DD-RSH-CAM run on thallium nickel aluminum fluoride TlNiAlF6 (space group P312) finished: calculated bandgap = 8.69 eV
r²SCAN run on NiGeO3 (space group Cmcm) finished: formation energy per atom = -1.40 eV per atom
HSE run on CoNi2Al3 intermetallic (space group P-3m1) finished: formation energy per atom = -0.57 eV per atom
MACE-MPA-0+D3(BJ) (machine-learned potential) run on ScHTeSe (space group Cmc21) (remark: doubtful: it relaxed to a cell whose proportions differ from the given one's by over 8%) finished: formation energy per atom = -0.89 eV per atom